With optB86b-vdW on r2SCAN geometries, we obtain for solute Sb atoms in Al2Au [Fm-3m] (element-rich limits at μ_i = μ_i(pure element) or where a vacancy formation energy reaches zero, other compounds neglected) (remark: the same calculation in r2SCAN missed its lab check) an equilibrium E_a for Al-vacancy-assisted diffusion from the ground-state site, Au-rich of 1.51 eV and an equilibrium activation energy for diffusion by the Al vacancy mechanism, relative to its most stable site (Al-rich limit) of 2.78 eV.